Calculated properties

GGA-PBE predicts that CsRbSr<sub>2</sub>Cl<sub>6</sub> in Amm2 has an ε<sub>s</sub> of 6.8.

GGA-PBEsol predicts that SnSi2GeO8 in P-1 has an ε<sub>s</sub> of 14.2.

GGA-PBEsol predicts that ZnHfO3 in R3c has an ε<sub>s</sub> of 27.5.

LDA predicts that Li2TaNbO6 in R3 has an ε<sub>s</sub> of 39.9.